DFT results

Q: What does PBEsol give for SrTiVO₅ (C2/c)?
A: The density of states within about 0.4 eV of the Fermi energy is 0.402 states/eV per atom and the spin polarization near the Fermi level is 56.72 %.

Task: estimate the r2SCAN result for neutral Bi(Mg) in Mg₂BiO₄ (I4₁/amd) (calculated in a cell of 28 atoms).
Answer: density of states within about 0.4 eV of the Fermi energy 0.204 states/eV per atom

Task: estimate the r2SCAN result for V substituting for Nb (site 2 of 4) in Nb4MoCN4 (P3m1) (1 in 16).
Answer: density of states within about 0.4 eV of the Fermi energy 0.170 states/eV per atom

Task: estimate the r2SCAN+SOC result for Ag(Cu) in MgPd₉Cu₂ (P4/mmm) (1 out of 8).
Answer: density of states within about 0.4 eV of the Fermi energy 0.850 states/eV per atom

Q: What does rev-vdW-DF2 give for TaV₂SnS₈ (P2/m)?
A: The density of states within about 0.4 eV of the Fermi energy is 0.570 states/eV per atom, the spin polarization near the Fermi level is 44.88 % and the maximum spin magnetic moment on a single atom is 1.305 μ_B.

Q: What does optB88-vdW give for titanium (C2/m)?
A: The density of states within about 0.4 eV of the Fermi energy is 1.473 states/eV per atom.

Task: estimate the r2SCAN result for NbVF₆ (Fm3̄m) (remark: not the ground state; doubtful: the run may have ended in a false, metastable or unconverged electronic or spin state).
Answer: density of states within about 0.4 eV of the Fermi energy 0.628 states/eV per atom and spin polarization near the Fermi level -59.33 %

Task: estimate the HSE06 result for Yb₉Si₁₃Ge₂ (P1) (two dopants in close proximity).
Answer: density of states within about 0.4 eV of the Fermi energy 0.373 states/eV per atom

Q: What does HSE06 give for Sc4PdAu2Ga (R-3m)?
A: The density of states within about 0.4 eV of the Fermi energy is 0.483 states/eV per atom.

Task: estimate the HSE06 result for La₃Al₂ (P4/mbm).
Answer: density of states within about 0.4 eV of the Fermi energy 0.910 states/eV per atom

Task: estimate the BEEF-vdW result for neutral V(N) (next to 6 Ta) in Ta₂MoN₃ (P6̄m2) (calculated in a cell of 24 atoms).
Answer: density of states within about 0.4 eV of the Fermi energy 0.397 states/eV per atom

Task: estimate the HSE12 result for H(N) in θ-tantalum mononitride (P6̄m2) (doped with 25% hydrogen).
Answer: density of states within about 0.4 eV of the Fermi energy 0.217 states/eV per atom

Task: estimate the TPSS result for neutral V(Al) (next to 8 Al and 4 Ti) in TiAl₂ (I4₁/amd) (calculated in a cell of 24 atoms).
Answer: density of states within about 0.4 eV of the Fermi energy 0.505 states/eV per atom

Task: estimate the MVS result for W(Nb) in Nb₂Ru₆B (Fm3̄m) (1 out of 8) (remark: doubtful: the average over energy may be far from the value at the Fermi level itself, and can even change the other way).
Answer: density of states within about 0.4 eV of the Fermi energy 0.681 states/eV per atom

Q: What does BEEF-vdW give for V₃Mo₈ (C2/m)?
A: The density of states within about 0.4 eV of the Fermi energy is 0.595 states/eV per atom.

Q: What does PBEsol give for Cr substituting for Fe in FeRh2Se4 (P-1) (1 in 4)?
A: The density of states within about 0.4 eV of the Fermi energy is 0.608 states/eV per atom, the spin polarization near the Fermi level is 7.92 %, the total spin magnetic moment of the cell is 0.906 μ_B and the maximum spin magnetic moment on a single atom is 2.400 μ_B.

Task: estimate the mBEEF result for TiNb₂N₃ (P6̄m2).
Answer: density of states within about 0.4 eV of the Fermi energy 0.356 states/eV per atom

Task: estimate the r2SCAN result for Ba₂RhPdGa (P4/nmm).
Answer: density of states within about 0.4 eV of the Fermi energy 0.409 states/eV per atom

Q: What does r2SCAN give for neutral La(Zn) (site 2 of 3) in La₂RhAu₃Zn₄ (P4̄m2) (calculated in a cell of 30 atoms)?
A: The density of states within about 0.4 eV of the Fermi energy is 0.602 states/eV per atom.

In experiments on V2O3 (R-3c), the ordered moment is 1.2 μB (for V).
Q: What does PBEsol give for corundum-type V2O3 (R-3c)?
A: The density of states within about 0.4 eV of the Fermi energy is 0.514 states/eV per atom, the spin polarization near the Fermi level is 22.56 % and the maximum spin magnetic moment on a single atom is 0.868 μ_B.

Task: estimate the HISS result for Ti4VMo (Amm2).
Answer: density of states within about 0.4 eV of the Fermi energy 0.680 states/eV per atom

Q: What does PBEsol give for ScPd2In2 (P-3m1)?
A: The density of states within about 0.4 eV of the Fermi energy is 0.365 states/eV per atom.

Task: estimate the PBEsol result for Y4GaTeSe2 (P2/m).
Answer: density of states within about 0.4 eV of the Fermi energy 0.396 states/eV per atom

Task: estimate the BEEF-vdW result for neutral Hᵢ in La₅Sb₃Br (P6₃/mcm) (calculated in a cell of 36 atoms).
Answer: density of states within about 0.4 eV of the Fermi energy 0.827 states/eV per atom

Q: What does GFN1-xTB (tight binding) give for B(C) (site 2 of 8) in WSi₇C₈ (Pm) (1 out of 16)?
A: The density of states within about 0.4 eV of the Fermi energy is 0.200 states/eV per atom.

Task: estimate the optB86b-vdW result for Ba(Ca) in SrCaN₄ (C2) (doped with 11.1% barium).
Answer: density of states within about 0.4 eV of the Fermi energy 0.472 states/eV per atom

Q: What does HSE06 give for TiIr₂Ga (P4/mmm)?
A: The density of states within about 0.4 eV of the Fermi energy is 0.286 states/eV per atom.

Task: estimate the LDA result for neutral V(Bi) (site 1 of 2) in InBi₄Se₇ (P3̄m1) (calculated in a cell of 36 atoms) (remark: doubtful: the average over energy may be far from the value at the Fermi level itself, and can even change the other way).
Answer: density of states within about 0.4 eV of the Fermi energy 0.152 states/eV per atom

Task: estimate the HSE06 result for neutral V(Mg) in MgY₃Ag₄ (P4/mmm) (calculated in a cell of 32 atoms).
Answer: density of states within about 0.4 eV of the Fermi energy 0.607 states/eV per atom

Task: estimate the PBEsol result for Sr₃Zn₂Sn₂ (Immm).
Answer: density of states within about 0.4 eV of the Fermi energy 0.517 states/eV per atom

Task: estimate the r2SCAN result for Mg substituting for Al in Nb4AlC3 (P63/mmc) (25% Mg).
Answer: density of states within about 0.4 eV of the Fermi energy 0.304 states/eV per atom

Task: estimate the WC result for Ag₁₂Al₅Ga (P6̄2m).
Answer: density of states within about 0.4 eV of the Fermi energy 0.275 states/eV per atom